Calculated properties

Formula  Space group  System  Theory  Remark  Result
alpha-GaN  -  defect pair of Sc on the Ga site and a N vacancy, charge +2, spin 1/2, about Cs symmetry, nucleus: Ga with 3 N at 1.88 to 1.90 Å, 3.34 Å from the atom with the most spin, mean of 2 alike  PBEsol on HSE06 geometries  -  ⁶⁹Ga quadrupolar coupling constant C_Q 79.0 MHz; spin density integrated over the atom's Voronoi cell 0.146 electrons
monoclinic Ga2O3  -  Pd on the Ga site, charge 0, spin 1/2, on the Ga site with 6 O at a mean 2.00 Å, about C1 symmetry, nucleus: Ga with 6 O at 1.89 to 2.10 Å, 3.08 Å from the atom with the most spin  DD-PBE0 on HSE06 geometries  -  ⁶⁹Ga quadrupolar coupling constant C_Q -10.3 MHz; spin density integrated over the atom's Voronoi cell 0.000 electrons
monoclinic ZrO2  P21/c  F on O's site next to Ga on Zr's site, charge -1, spin 1/2, on the O site with 3 Zr at a mean 2.09 Å, about C1 symmetry, nucleus: Ga with 3 O at 1.92 to 2.07 Å, part of the defect and with the most spin  HSE06  this charge is never the stable one  ⁶⁹Ga quadrupolar coupling constant C_Q -22.8 MHz; quadrupolar asymmetry parameter η_Q 0.28; spin density integrated over the atom's Voronoi cell 0.493 electrons; s-orbital spin population in the atom's PAW sphere 0.375 electrons; N_p↑ − N_p↓ in the atom's PAW sphere 0.079 electrons; atomic d spin population ρ_d (PAW sphere) -0.001 electrons
wurtzite AlN  P63mc  Ga on Al's site next to Zn on Al's site, charge +1, spin 1, about Cs symmetry, nucleus: Ga with 4 N at 1.92 to 1.98 Å, part of the defect, 4.93 Å from the atom with the most spin  r2SCAN on HSE06 geometries  -  ⁶⁹Ga quadrupolar coupling constant C_Q 18.0 MHz; spin density integrated over the atom's Voronoi cell -0.001 electrons
GaInO4Zn  P2/m  defect pair of Mg on the Zn site and W on the In site, Ga and Zn ordered in rows, charge +1, spin 1, on the In site with 6 O at a mean 2.19 Å, about C1 symmetry, nucleus: Ga with 5 O at 1.86 to 2.16 Å, 3.6 Å from the atom with the most spin  PBEsol on HSE06 geometries  sensitive to the k-mesh  ⁶⁹Ga quadrupolar coupling constant C_Q 15.5 MHz; spin density integrated over the atom's Voronoi cell 0.002 electrons